First-principles data

Sr2Ir3Pt3B4 (P6/mmm) was studied in DFT (r2SCAN), where its density equals 13.50 g cm⁻³, its cohesive energy per atom equals 6.10 eV atom⁻¹ and its N(E_F) equals 0.30 per eV per atom.